Computed values

r²SCAN+rVV10 gives one N atom on free-standing monolayer h-BN with a six-atom hole (one ring) whose 6 rim atoms each carry one H (at a site where it displaces an atom of the sheet) (remark: bonds of the sheet break open) a distance from the centre plane of the sheet of 0.54 Å, a distance to the centre of the defect measured parallel to the sheet of 1.53 Å, a nearest-neighbor distance from guest N to sheet H of 1.02 Å and a nearest-neighbor distance from guest N to sheet B of 1.46 Å.
r²SCAN+rVV10 gives V (single atom) / free-standing pristine 1L 1T-TiS2 (transition state for permeation through the layer) an absolute out-of-plane displacement from the sheet mid-plane of 0.26 Å.
r²SCAN+rVV10 predicts that W (single atom) / free-standing pristine hexagonal SiO2 bilayer (transition state for permeation through the layer) (remark: the top is a crossing of two electronic states) has an absolute out-of-plane displacement from the sheet mid-plane of 2.84 Å, a m_Hirshfeld(W) of 3.70 μ_B, a total magnetisation of 6 μ_B and an energy cost of deforming the sheet of 0.32 eV.